formula; symmetry; functional; CBM effective mass [m₀]
RbBa4Sb3O; I4/mcm; r²SCAN+rVV10; 0.95
cesium zinc chloride (CsZn5Cl11); C2/m, monoclinic; r²SCAN+rVV10; 0.44
Na3Tm3TeSe8; R-3m, rhombohedral; r²SCAN+rVV10; 0.35
Fr3TcO4; Pmn21; r²SCAN+rVV10; 0.48
GaH2(BH4); C2/c, monoclinic; r²SCAN+rVV10; 0.80
manganese chromium oxide (MnCrO4); C2/m, monoclinic; r²SCAN+U; 4.30
Na2BaSr2Sn2; R-3m; r²SCAN; 0.49
nickel gold fluoride (NiAu2F8); P2_1/c, monoclinic; r²SCAN+U; 2.10
SrTe3; P-421m; r²SCAN+rVV10; 0.45
Ba4AsS2Br; P2/m; r²SCAN+rVV10; 0.43
Eu(H2PO4)2·H2O; P-1; r²SCAN+rVV10; 0.56
ordered Sn0.5Ge0.5Te; R3m, rhombohedral; r²SCAN+rVV10; 0.21
Sb3O2F5; P2/c, monoclinic; r²SCAN+rVV10; 1.40
C16H6Cl2N4; P2_1/c, monoclinic; r²SCAN+rVV10; 3.90
V6O7F5; P1, triclinic; r²SCAN+U; 6.20
Sr2TmRuO6; P21/c; r²SCAN; 0.98
C8H17Cl4N3O4Sn; Ima2; r²SCAN+rVV10; 7.20
K2BaPb3O8; R3m; r²SCAN; 0.43
C26H24CoN2O12; P-1, triclinic; r²SCAN+rVV10; 7.90
tin vanadium fluoride (Sn2VF6); C2/c, monoclinic; r²SCAN+U; 1.30
Ca5V3O12Cl; P6_3/m, hexagonal; r²SCAN; 13.00
sodium actinium titanium oxide (NaAcTi2O6); Imm2, orthorhombic; r²SCAN; 0.85
bismuth aluminum oxide (BiAlO3); Pcca, orthorhombic; r²SCAN; 0.40
C14H11N3O5; P-1, triclinic; r²SCAN+rVV10; 8.60